{"formula": "O-vacancy defect near the interface between SiO2 and Si(111)", "case": "5.6 Å from interface 2 in a-SiO2, coordinated by 2 Si", "xc": "r²SCAN", "remark": "one site in one model; one charge is only metastable; the same calculation in HSE06 missed its lab check", "+2/+1 trap level above the silicon valence band edge [eV]": -0.52, "+2/0 trap level above the silicon valence band edge [eV]": -1.58, "+1/0 trap level above the silicon valence band edge [eV]": -2.64}